First-principles data

When the transition state of the gas-phase reaction MoCp2 + Si(OH)2(OSiH3)2 → MoH(OSi(OH)(OSiH3)2)Cp2 (singlet path; second reactant: a molecular model of a geminal silanol; surface modeled: silica) is calculated with ωB97X-D3(BJ), the length of the breaking H–O bond is 1.20 Å, the H-O Mayer bond order (breaking bond) is 0.42, the forming Mo–H bond length is 1.80 Å, the Mayer bond index for the forming Mo-H bond is 0.45, the forming Mo–O bond length is 2.22 Å and the Mayer bond index for the forming Mo-O bond is 0.32.
When the reactant complex of the gas-phase protolysis Rh(hfac)(CO)2 + N2H4 → Rh(NH2NH)(CO)2 + Hhfac (singlet; Hhfac: hexafluoroacetylacetone (enol), hfac: hexafluoroacetylacetonate) is calculated with ωB97X-D3(BJ), the hydrogen–oxygen distance for the bond that the reaction forms is 2.14 Å and the Mayer bond order of the H–O bond formed in the reaction is 0.00.